First-principles data

With DFT-PBEsol, we obtain for L12 AlFe₃ a lattice constant a of 3.599 Å, a density of 6.929 g/cm³ and a mean distance to the nearest neighbour of 2.545 Å. Measurements on AlFe3 (DO3, Fm-3m) find a density of 6720 kg/m³ (nominal AlFe3, alloy listed with about 2.5 wt% Cr and 1 wt% Nb).

Calculations on ZrSiO4 in Cmmm with MS2 (remark: doubtful: it includes the strain energy of another functional's geometry) yield a formation energy of -2.9 eV per atom. Experimentally, ZrSiO4 (phase not stated) has a formation enthalpy of -2023.8 kJ/mol (298 K).

Calculations on MgGeN₂ (magnesium germanium nitride) in P2₁/c (-1% biaxial strain in the (010) plane) with DFT-PBE yield a mean electron effective mass of 0.24 electron masses.

Calculations on a freestanding sheet of In₃GaSe₃S (+1.5% biaxial strain in its plane) with DFT-PBEsol yield a mean electron effective mass of 0.20 electron masses.